Simulation summary

With HSE06 on r2SCAN+rVV10 geometries, we obtain for wurtzite-type GaN doped with beryllium on 8.33% of the cation sites and oxygen on 8.33% of the anion sites (stress-free, one quasi-random Ga44Be4N44O4 cell, lowest unconstrained path found for polarization reversal in 48 formula units) a calculated band gap (at the transition state) of 3.17 eV.
Calculations on polar orthorhombic ZrO<sub>2</sub> (space group Pca2_1) with 3.12% of the cations replaced by Ga and 3.12% by Nb (stress-free, one quasi-random Zr30GaNbO64 cell) with r²SCAN (remark: not checked against measurements) yield a calculated band gap (counting any defect levels) of 3.56 eV.
Calculations on polar orthorhombic ZrO<sub>2</sub> (space group Pca2_1) with 12.5% of the cations replaced by La and 12.5% by Ta (stress-free, one quasi-random Zr24La4Ta4O64 cell, uniform polarization reversal through the tetragonal structure) with HSE06 on r2SCAN+rVV10 geometries (remark: the polar phase is strongly distorted) yield a calculated band gap (at the transition state) of 5.37 eV.
With LDA, we obtain for ZB AlN containing 16.7% zinc and 16.7% zirconium (cation basis) (stress-free, one quasi-random Al32Zn8Zr8N48 cell) (remark: the same calculation in HSE06 missed its lab check) a calculated band gap (counting any defect levels) of 1.88 eV.
Calculations on the 180° domain wall parallel to (10-10) in GaN (wurtzite, P6_3mc) (the zigzag inversion boundary IDB*, at -1% biaxial strain across the polar axis) with HSE06 on r2SCAN+rVV10 geometries (remark: not checked against measurements; small changes of the gap are unreliable) yield a calculated band gap (of a single domain, on the supercell's k-mesh) of 3.28 eV, a calculated band gap (with the walls, on the supercell's k-mesh) of 3.34 eV, a valence band edge relative to a single domain's of -0.02 eV and a conduction band edge relative to a single domain's of 0.04 eV.
With r²SCAN, we obtain for yttrium-doped wurtzite AlN (8.33% of cation sites) ((0001) film at -2% biaxial strain, one quasi-random Al44Y4N48 cell) (remark: the same calculation in HSE06 missed its lab check) a calculated band gap (counting any defect levels) of 4.33 eV.
Calculations on tetragonal P42/nmc ZrO<sub>2</sub> with Ga substituting 6.25% of the cation sites and charge-compensating vacancies on 1.56% of the O sites (clamped to the polar phase's (111) plane at -3% biaxial strain, in its own lowest orientation, one quasi-random Zr30Ga2O63 cell) with r2SCAN+rVV10 (remark: not checked against measurements; the tetragonal cell is distorted, and is tetragonal only on average) yield a calculated band gap (counting any defect levels) of 4.30 eV.
With HSE06 on r2SCAN+rVV10 geometries, we obtain for polar orthorhombic (Pca21) ZrO2 with Sr on 3.12% of the cation sites and compensating vacancies on 1.56% of the O sites (clamped to the polar phase's (111) plane at +1% biaxial strain, in its own lowest orientation, one quasi-random Zr31SrO63 cell) (remark: not checked against measurements) a calculated band gap (counting any defect levels) of 5.06 eV.